DFT results

1. Ca2BiI (space group R-3m): r2SCAN+rVV10 density 4.92 g/cm³, energy above competing phases 25 meV/atom, cohesive energy 3.46 eV/atom
2. vacancy-ordered double perovskite potassium hexachlorotitanate: r2SCAN+rVV10 density 2.48 g/cm³, energy above competing phases -80 meV/atom, cohesive energy 3.78 eV/atom; vs observed: density 2.4 g/cm³ (298 K)
3. Na2TiCl6 (space group Fm-3m): r2SCAN+rVV10 density 2.37 g/cm³, cohesive energy 3.60 eV/atom
4. potassium hexabromohafnate (space group Fm-3m, no. 225): r2SCAN+rVV10 density 4.25 g/cm³, energy above competing phases 17 meV/atom, cohesive energy 3.75 eV/atom
5. hexagonal Mn5Si3 (space group P63/mcm, no. 193): r2SCAN density 5.89 g/cm³, energy above competing phases -80 meV/atom, cohesive energy 4.15 eV/atom, states at Fermi level 0.35 per eV per atom; vs observed: density 6.02 g/cm³ (hexagonal, theoretical density)